r2SCAN+D4 run on hexagonal Mg3BN3 (P63/m), (0001) face, 11.2 Å film finished: ionization potential (IP) = 5.01 eV
DFT (PBEsol) run on orthorhombic KInSe (Cmcm), (001) face, 13.0 Å film finished: E_surf = 0.41 J/m^2
r2SCAN meta-GGA run on Mg6Pt5Au (P2/m), neutral N interstitial, 24-atom cell finished: N(E) within ~0.4 eV of E_F = 0.225 states/eV per atom
DFT (PBEsol) run on TiIrCuAl (F-43m), (110) surface, 6.4 Å film finished: N(E) within ~0.2 eV of E_F = 0.799 states/eV per atom